Computed values

Q: What does revPBE give for Be2Zn3SeSTe3 (Pm) (remark: doubtful: it includes the strain energy of another functional's geometry)?
A: The alloy formation enthalpy from the Cm parent compounds Be<sub>2</sub>Zn<sub>3</sub>Se<sub>2</sub>Te<sub>3</sub> and Be<sub>2</sub>Zn<sub>3</sub>S<sub>2</sub>Te<sub>3</sub> is 0.859 meV atom⁻¹.